crystal; space group; system; functional; remark; result
quartz (silicon dioxide); P3_221; Na interstitial complexed with B substituting for Si (Na_i–B_Si), charge -1, spin 1/2, about C1 symmetry, nucleus: O with 2 Si at 1.62 to 1.63 Å, 3.26 Å from the atom with the most spin; r2SCAN on HSE06 geometries; "this charge is never the stable one; in a test radical the isotropic part was over 25% off the all-electron value"; "isotropic ¹⁷O HFCC -22.0 MHz; axial component of the ¹⁷O hyperfine tensor, (A∥ − A_iso)/2 -2.90 MHz"
otherwise clean Ge(001)-(2×1) surface; -; "reaction CH(CH3)2* → H* + C3H6(g) (β-hydride elimination; the group's β H atom goes to a surface Ge atom that is two bonds from its site) at the two atoms of one dimer (Ge-CH(CH3)2 and Ge-H), 2.56 nm² slab cell"; HSE06-D3(BJ)//r2SCAN+rVV10; not checked against measurements; "Ea 1.95 eV; reverse reaction barrier relative to the adsorbed product state 0.80 eV; maximum uphill energy along the full pathway through desorption, from any state to any later one 2.04 eV"
C-type yttrium(III) oxide; -; vacancy on the O sublattice complexed with Zr substituting for Y (VO–ZrY), lowest-energy configuration for each charge state; r²SCAN; not checked against measurements; "E(+/0) - E_VBM 4.12 eV; shift per unit pressure of the (+1/0) defect level measured from the valence band edge, ET − EV 16 meV/GPa; linear pressure coefficient of E_CBM − ε(+1/0) 12 meV/GPa"
orthorhombic (Pca2_1) Hf0.5Zr0.5O2(001) ferroelectric capacitor with Ta-terminated TaN(111) electrodes at zero bias; -; 8 cation planes thick, ordered alloy, rock-salt TaN strained to the film, abrupt single-domain model, polarization relative to cubic fluorite, 1/2 O removed per outermost cation at the top interface, polarized away from the top interface; r2SCAN+rVV10; "not checked against measurements; an electrode reconstructed; an electrode reconstructed in the reference capacitor"; change in conduction band offset at the top electrode relative to the stoichiometric interface 0.26 eV